DFT results

Task: estimate the BEEF-vdW on rescaled rev-vdW-DF2 geometries result for an atomic F overlayer on Mo(110) (10.7 F/nm²) (remark: the same calculation in rev-vdW-DF2 missed its lab check on pure metals).
Answer: mean adsorption energy per F atom (F taken from gaseous HF minus ½ H2, negative if exothermic) -1.24 eV